Computed values

## chalcopyrite N2NaP
HSE06 results
calculated band-gap energy: 6.2 eV

## ReOs6 in Pnma
r2SCAN results
formation enthalpy: -0.1 eV/atom